Q: What does HSE06 give for a complex of an O-site vacancy and Al substituting for Hf (V_O–Al_Hf) in ferroelectric orthorhombic hafnium oxide (charge +2, spin 1/2, on the O site with 4 Hf at a mean 2.18 Å, about C1 symmetry, nucleus: O with 1 Al at 1.96 Å and 2 Hf at 2.05 to 2.17 Å, 2.38 Å from the atom with the most spin) (remark: the electron may be partly the host's own)?
A: The ¹⁷O principal hyperfine coupling constant (smallest in magnitude) is -6.36 MHz, the intermediate-magnitude principal value of the ¹⁷O hyperfine tensor is -6.99 MHz, the largest-magnitude principal value of the ¹⁷O hyperfine tensor is -99.2 MHz and the core correction A1c to the ¹⁷O Fermi-contact hyperfine coupling is 26.1 MHz.

Q: What does HSE06 give for a complex of Zn substituting for Al and C substituting for Al (Zn_Al–C_Al) in sapphire (alumina) (charge +3, spin 3/2, about C3 symmetry, nucleus: O with 4 Al at 1.83 to 2.04 Å, 2.72 Å from the atom with the most spin, mean of 3 alike) (remark: a state with opposed spins is lower; the ground state is unsure)?
A: The ¹⁷O principal hyperfine coupling constant (smallest in magnitude) is 0.00 MHz, the intermediate-magnitude principal value of the ¹⁷O hyperfine tensor is 0.66 MHz, the largest-magnitude principal value of the ¹⁷O hyperfine tensor is -4.07 MHz and the core correction A1c to the ¹⁷O Fermi-contact hyperfine coupling is 1.29 MHz.